Calculated properties

| Compound | Symmetry | Method | Result | lab value |
|---|---|---|---|---|
| thulium nitride (Tm<sub>3</sub>N<sub>2</sub>) | R-3m, rhombohedral | r2SCAN+D4 | calculated density 10.46 g cm⁻³; formation energy with respect to competing phases 55 meV/atom; Fermi-level density of states 0.37 per eV per atom | - |
| LaWBO6 | P21 | r2SCAN+U | calculated density 6.18 g cm⁻³; formation energy with respect to competing phases 3 meV/atom | - |
| Dy3SbO3 | C2/m | r2SCAN+rVV10 | calculated density 8.54 g cm⁻³; formation energy with respect to competing phases 26 meV/atom | - |
| GeP4Se8 | F-43m | r2SCAN+rVV10 | calculated density 4.48 g cm⁻³; formation energy with respect to competing phases 131 meV/atom; cohesive energy per atom 3.06 eV per atom | - |
| ruthenium niobium oxide (RuNbO<sub>4</sub>) | I4<sub>1</sub>md, tetragonal | r2SCAN+rVV10 | calculated density 6.43 g cm⁻³; formation energy with respect to competing phases 16 meV/atom; cohesive energy per atom 6.30 eV per atom; Fermi-level density of states 0.11 per eV per atom | - |
| vanadium germanide (V<sub>11</sub>Ge<sub>8</sub>) | Pnma, orthorhombic | DFT-r2SCAN | calculated density 7.06 g cm⁻³; formation energy with respect to competing phases -1 meV/atom; cohesive energy per atom 4.73 eV per atom; Fermi-level density of states 0.54 per eV per atom | density = 6.89 g/cm³ (orthorhombic) |
| TaNi<sub>2</sub>Ru intermetallic | Cmcm, orthorhombic | DFT-r2SCAN | calculated density 12.88 g cm⁻³; formation energy with respect to competing phases -1 meV/atom; cohesive energy per atom 6.21 eV per atom; Fermi-level density of states 0.63 per eV per atom | - |
| Co8Ni23Os | P4/mmm | DFT-r2SCAN | calculated density 9.69 g cm⁻³; formation energy with respect to competing phases 48 meV/atom; cohesive energy per atom 4.74 eV per atom; Fermi-level density of states 1.14 per eV per atom | - |
| β-TaBiO<sub>4</sub> | - | r2SCAN+rVV10 | calculated density 9.37 g cm⁻³; formation energy with respect to competing phases 6 meV/atom; cohesive energy per atom 6.18 eV per atom | TaBiO4 (phase not stated): density = 9.149 g/cm³ (from XRD lattice parameters) |
| ordered Bi<sub>2</sub>Te<sub>2.5</sub>S<sub>0.5</sub> | R-3m, rhombohedral | rev-vdW-DF2 | calculated density 7.50 g cm⁻³; formation energy with respect to competing phases 3 meV/atom | - |
| Zr<sub>2</sub>Co<sub>3</sub>Ga intermetallic | P6<sub>3</sub>/mmc, hexagonal | DFT-r2SCAN | calculated density 8.08 g cm⁻³; formation energy with respect to competing phases 44 meV/atom; cohesive energy per atom 5.08 eV per atom; Fermi-level density of states 0.49 per eV per atom | - |
| gadolinium yttrium copper oxide (Gd<sub>15</sub>YCu<sub>16</sub>O<sub>48</sub>) | R3, rhombohedral | DFT-HSE06 | calculated density 8.12 g cm⁻³; formation energy with respect to competing phases 125 meV/atom | - |
| petedunnite (ZnCaSi<sub>2</sub>O<sub>6</sub>) | - | DFT-r2SCAN | calculated density 3.85 g cm⁻³; formation energy with respect to competing phases 10 meV/atom; cohesive energy per atom 5.87 eV per atom | - |
| nickel iron tantalum oxide (Ni<sub>7</sub>FeTa<sub>16</sub>O<sub>48</sub>) | C2/m, monoclinic | r2SCAN+U | calculated density 8.38 g cm⁻³; formation energy with respect to competing phases 0 meV/atom | - |
| copper gallium sulfide (Cu<sub>3</sub>GaS<sub>4</sub>) | I-42m, tetragonal | DFT-HSE06 | calculated density 4.40 g cm⁻³; formation energy with respect to competing phases 85 meV/atom | - |
| strontium calcium magnesium phosphide (SrCaMgP<sub>2</sub>) | Cmc2<sub>1</sub>, orthorhombic | DFT-r2SCAN | calculated density 2.85 g cm⁻³; formation energy with respect to competing phases -16 meV/atom; cohesive energy per atom 3.74 eV per atom | - |